DFT results

[PBEsol on HSE06 geometries] monoclinic HfO2 in P21/c, Y on Hf's site next to Y on Hf's site, charge -1, spin 1/2, about C1 symmetry, nucleus: Hf with 7 O at 2.04 to 2.26 Å, 3.89 Å from the atom with the most spin (remark: a lower, rearranged state exists; the isotropic part lacks core polarization): Hf-177 isotropic HFCC = -3.98 MHz, axial part (A∥ − A_iso)/2 of the ¹⁷⁷Hf hyperfine tensor = -0.08 MHz